Calculated properties

ZrNiCuAl (space group P-6m2) | HSEsol | calculated bandgap energy: 0.0 eV
Ga₂AlAs₂P (space group Cm) | evGW0@PBEsol | calculated bandgap energy: 1.9 eV
Na₄SrP₂ (space group R-3m) | r2SCAN+SOC | calculated bandgap energy: 1.4 eV
BaAlSiN₃ (space group P2₁) | MS-B86bl | calculated bandgap energy: 3.2 eV
HgScAu₂Si₂ (space group P-6m2), +3% (0001) biaxial strain | HSE06 hybrid DFT | calculated bandgap energy: 0.0 eV
TiRhAs (space group F-43m), uniaxially strained by +2% along [111], zero transverse strain | B1WC | calculated bandgap energy: 1.7 eV
LaBrI2 (space group P21/m) | DFT-LDA | calculated bandgap energy: 2.2 eV
In₆N₂P₂SbAs (space group P1) | r2SCAN meta-GGA | calculated bandgap energy: 0.0 eV
Sc₃InN₄ (space group P4/mmm), uniaxial strain ε = +1.5% along [001] | HSEsol | calculated bandgap energy: 1.3 eV
WPt₂S₆ (space group C2/m) | r2SCAN+rVV10 | calculated bandgap energy: 0.0 eV
Hf₃GeC (space group Cmcm), lattice fixed to that of Hf₃SiC | HSE06 hybrid DFT | calculated bandgap energy: 0.0 eV
silicon disulfide (space group Pna2₁) | HSE06+D3(BJ) | calculated bandgap energy: 4.2 eV
LaCeIr₂Ga₆ (space group Amm2) | HSE06 hybrid DFT | calculated bandgap energy: 0.0 eV
2H-barium nickelate, -1.5% (10-10) biaxial strain | DFT-LDA | calculated bandgap energy: 1.0 eV
MoGeO₂ (space group R-3m), uniaxial strain ε = -3% along [11-20] | PBEsol+DMFT | calculated bandgap energy: 0.0 eV
Ba2Y2O5 (space group C2/m) | r2SCAN+D3(BJ)-ATM | calculated bandgap energy: 3.3 eV
Li₂InAlSeS₃ (space group P1), +1.6% (001) biaxial strain | M08-HX | calculated bandgap energy: 5.9 eV
Hf2SnSe6 (space group P-3m1) | optB88-vdW | calculated bandgap energy: 0.5 eV
Li₄HF₃ (space group Pm-3m), shear strain of +2.25% between the [110] and [001] directions | HSE06 hybrid DFT | calculated bandgap energy: 8.6 eV
Ba₂MgO₂I₂ (space group I4/mmm) | DD-RSH-CAM+SOC | calculated bandgap energy: 5.4 eV
2H-ScCuO₂ (space group P6₃/mmc) | HSEsol | calculated bandgap energy: 3.6 eV [expt.: ScCuO2 (phase not stated): optical gap 3.3 eV]
KNa2Au3As2 (space group R-3m) | LAK | calculated bandgap energy: 1.0 eV
InAl4PAs4 (space group Cm) | GGA-PBEsol | calculated bandgap energy: 1.3 eV
zinc iodide (space group P-3m1) | BEEF-vdW | calculated bandgap energy: 2.0 eV [expt.: ZnI2 (I41/acd): band gap 4.75 eV]